{"formula": "amorphous HfO2 with 6.7×10¹⁴ OH/cm²", "case": "reaction [C7H5O2]* + Hf(NMe2)4 → NMe2* + [C7H5O2]Hf(NMe2)3* (Hf(NMe2)4 = tetrakis(dimethylamido)hafnium) at a full inhibitor layer of benzoic acid (bound by PhCOOH + OH* → C7H5O2* + H2O; 5.0 per nm²), 1.19 nm² cell", "xc": "r2SCAN+rVV10", "remark": "not checked against measurements; from a constrained structure, not a true saddle; one patch of a glass that a learned potential made", "saddle-point energy relative to the isolated reactants [eV]": 5.63, "transition-state energy relative to the adsorbed state [eV]": 6.37}
{"formula": "TiN(100) (clean surface)", "case": "reaction [C5H7N2]* + Ru(tmm)(CO)3 → [C5H7N2]Ru(tmm)(CO)2* + CO (Ru(tmm)(CO)3 = tricarbonyl(trimethylenemethane)ruthenium) at a full inhibitor layer of 1,3-dimethylimidazol-2-ylidene (bound by IMe → C5H7N2* + ½ H2; 3.4 per nm²), less one molecule per cell,, 1.78 nm² cell, gas at 10 Pa", "xc": "transition-state theory on rev-vdW-DF2//r2SCAN+rVV10", "remark": "not checked against measurements; from a constrained structure, not a true saddle; the final products' energy is unknown; with estimated vibrations", "common logarithm of the net per-site reaction rate in s⁻¹ at 150 °C, competition from other reactions ignored": -40.2, "common logarithm of the net per-site reaction rate in s⁻¹ at 250 °C, competition from other reactions ignored": -32.9, "common logarithm of the net per-site reaction rate in s⁻¹ at 350 °C, competition from other reactions ignored": -28.0}
{"formula": "methyl-terminated amorphous SiO2 with residual OH (2.8 Si-CH3 and 1.4 OH per nm²), a model of SiOCH", "case": "tricarbonyl(trimethylenemethane)ruthenium adsorbed on a full inhibitor layer of (tert-butyl)(dimethylamino)dimethylsilane (bound by SiMe2(tBu)(NMe2) + H* → SiC6H15* + C2H7N; 0.7 per nm²), 1.45 nm² cell", "xc": "transition-state theory on HSE06-D3(BJ)//r2SCAN+rVV10", "remark": "not checked against measurements; one patch of a glass that a learned potential made; the slab may have a lower form; with estimated vibrations", "log10 of the rate constant for non-dissociative desorption in s⁻¹ at 150 °C": 11.3, "log10 of the rate constant for non-dissociative desorption in s⁻¹ at 250 °C": 12.5}